## La8Bi3I8 in P-3m1, no. 164
DFT-r2SCAN results
site magnetic moment (max.): 0.34 μB
μ_0M_s: 0.03 T
magnitude of the spin polarisation P at the Fermi energy: 12 %
E(lowest non-FM order) − E(FM): 0.0 meV per magnetic atom

## K2CuMoF6 in P-3m1, no. 164
r2SCANh results
net spin moment: 0.00 μB per atom